Computed values

According to revPBE+D3(BJ), Al (space group Fm-3m) has an incompressibility of 95 GPa. Experimentally, Al (Fm-3m) has a bulk modulus of 72 GPa (298 K). At the GFN1-xTB (tight binding) level, Ga4P2AsSb (space group Pmm2) shows an incompressibility of 63 GPa. At the MACE-MPA-0 (machine-learned potential) level, Al5NP4 (space group R3m) shows an incompressibility of 101 GPa. At the DFT-PBEsol level, InAl2Sb3 (space group P3m1) shows an incompressibility of 51 GPa.